At the r2SCAN+D3(BJ) level, the (010) face of Ba₂CaUO₆ in P2₁/c (9.1 Å thick film) shows a surface energy of 1.32 J/m2.
At the DFT-LDA level, a neutral N interstitial in Cu2RhSe4 in P2/m (28-atom cell) shows a mean density of states in a window of roughly ±0.4 eV centred on EF of 0.382 states/eV per atom.
According to DFT (r2SCAN), substitutional manganese on the titanium site (8-fold site) in Ti₄WRu₃ in P4/mmm (substitution level 1/16) has a mean density of states in a window of roughly ±0.4 eV centred on EF of 0.601 states/eV per atom, a spin polarization near EF of 11.56 %, a total spin magnetic moment of the cell of 4.023 Bohr magnetons and a highest spin magnetic moment among all atomic sites of 3.873 Bohr magnetons.
According to hybrid DFT (HSE06), substitutional lanthanum on the calcium site in ordered Ba₀.₇₅Ca₀.₂₅ in C2/m (substitution level 1/8) has a ΔE_sub of 0.78 eV.
At the AM05 level, FeCo₂Pt in P4/mmm shows a mean density of states in a window of roughly ±0.4 eV centred on EF of 1.072 states/eV per atom, a spin polarization near EF of -41.10 % and a highest spin magnetic moment among all atomic sites of 2.724 Bohr magnetons.
At the hybrid DFT (HSE06) level, Ta₄Cr₃ in P6/mmm shows an E_f of 0.40 eV atom⁻¹.
According to DFT (PBEsol), the (100) face of BaGa₂Ge₂ in I4/mmm (4.5 Å thick film) has a mean density of states in a window of roughly ±0.2 eV centred on EF of 0.247 states/eV per atom.
At the BEEF-vdW level, a neutral Nb vacancy in BaTi2Nb2O6 in P4/mmm (33-atom cell) shows a theoretical electronic gap between occupied and empty levels of 0.000 eV.
At the HSE06+D3(BJ) level, a sheet of HfTaSnSe₆ in Cm (1L) (remark: doubtful: it includes the strain energy of another functional's geometry) shows an E_f of -0.75 eV atom⁻¹.
At the DFT (r2SCAN) level, a (010) film of Cu5Sb (about 8 Å thick, with Pb for the outermost Sb) shows a work function φ of 4.30 eV.
At the hybrid DFT (HSE06) level, Sb substituting for P (site 4 of 4) in Al6NP4As in Pm (1 in 8) shows a theoretical width of the largest electronic gap close to EF of 0.379 eV and a theoretical electronic gap between occupied and empty levels of 0.379 eV.
At the DFT (r2SCAN) level, Al substituting for Pt (site 5 of 5) in TaPt14Cu in P4/mmm (7.14% Al) shows an a of 5.516 Å, a c of 7.942 Å, an average distance from the impurity site to the 12 nearest atoms of 2.758 Å and a change in cell volume per atom of -0.521 %.
According to vdW-DF-cx, the (001) face of TiGa₂ in I4₁/amd (18.1 Å thick film) (remark: doubtful: it includes the strain energy of another functional's geometry) has a surface energy of 1.56 J/m2.
According to DFT (PBEsol), the (100) face of Sc₄RuCo in I422 (15.6 Å thick film) has a mean density of states in a window of roughly ±0.2 eV centred on EF of 0.912 states/eV per atom.
At the DFT (r2SCAN) level, the (010) face of CoPt₅ in Cmmm (5.8 Å thick film) shows a mean density of states in a window of roughly ±0.2 eV centred on EF of 0.834 states/eV per atom and a highest spin magnetic moment among all atomic sites of 2.378 Bohr magnetons.
According to DFT (PBEsol), a (100) film of Hf₄Fe (ca. 12 Å thick) has a work function φ of 3.66 eV.